Computed values

[DFT (r2SCAN)] ordered In0.5Ga0.5S, ultrathin sheet, at the lattice parameters of InGaSe2 (remark: doubtful): electron affinity = 4.9 eV